Simulation summary

According to r²SCAN, the (103) surface plane of tetragonal GdMn2Ge2 (I4/mmm) (remark: on (103), N next to Gd and Mn, H to Ge and Mn) has a r²SCAN co-adsorption energy of adjacent NH$_3$ fragments of -0.70 eV.
At the r²SCAN level, FeRe$_2$Si(001) surface (No. 44) (remark: on the ReFe side of (001), next to Fe and Re) shows a r²SCAN co-adsorption energy of adjacent NH$_3$ fragments of -1.53 eV.